Simulation summary

| Compound | Symmetry | Method | Volumetric mass density [g/cm3] | Energy relative to the most stable decomposition products [meV per atom] | Cohesive energy (E_coh) [eV atom⁻¹] | Density of states at the Fermi energy [per eV per atom] |
|---|---|---|---|---|---|---|
| tetragonal Ta₄Ag₇Al₂₉ | P4/mmm, no. 123 | r2SCAN | 5.80 | 127 | 3.94 | 0.40 |